Computed values

| crystal | symmetry | system | theory | result |
|---|---|---|---|---|
| AlTl₂Ca₇O₂ | No. 38 | - | r2SCAN | width of the hyperbolic range of photon energy 0.03 eV; chroma C* 6; lightness L* 70; redness a* 5; yellowness b* -4; least plasma energy over polarisations 1.49 eV |
| FeTi₂Si₂ | No. 12 | gap: HSE06 | r2SCAN, with independent particles | thickness for an optical density of 3 at 193 nm 50 nm; film's refractive index n at 193 nm 2.04; film's extinction coefficient k at 193 nm 2.10 |